DFT results

Task: estimate the DFT-r2SCAN result for orthorhombic B3O3N (space group Pmc21).
Answer: bulk modulus 252 GPa

Task: estimate the r2SCAN+rVV10 result for triclinic Ag2RuSiSe5 (space group P-1) (no spin).
Answer: density 6.43 g/cm³ and cohesive energy 3.69 eV/atom

Q: What does DFT-HSE06 give for orthorhombic Ba3Sr6La6Al6Re4O35 (space group Immm)?
A: The calculated band gap is 1.54 eV.

Task: estimate the r2SCAN+rVV10 result for trigonal InGaS (space group P-3m1).
Answer: volume 23.5 Å³ per atom